Task: estimate the ωB97X-D3(BJ) result for the O-atom transfer PtCl2(CO)2(g) + N2O(g) → PtOCl2(CO)2(g) + N2(g) (remark: a species has a lower, rearranged form).
Answer: reaction entropy change ΔS at 298 K and a pressure of 1 bar 28.0 J/(mol K) and change in zero-point energy on reaction -11.8 kJ/mol

Q: What does ωB97X-D3(BJ) give for the gas-phase oxidative addition Ir(hfac)(CO)2 + CH3CH2I → Ir(C2H5)(hfac)I(CO)2 (hfac: hexafluoroacetylacetonate) (remark: the path may end in a higher isomer of the product)?
A: The reaction entropy change ΔS at 298 K and a pressure of 1 bar is -190.4 J/(mol K) and the change in zero-point energy on reaction is 4.2 kJ/mol.

Q: What does ωB97X-D3(BJ) give for the ligand redistribution MoOF4(g) + Zn(C2H5)2(g) → MoO(C2H5)F3(g) + Zn(C2H5)F(g)?
A: The reaction entropy change ΔS at 298 K and a pressure of 1 bar is 2.5 J/(mol K) and the change in zero-point energy on reaction is 1.8 kJ/mol.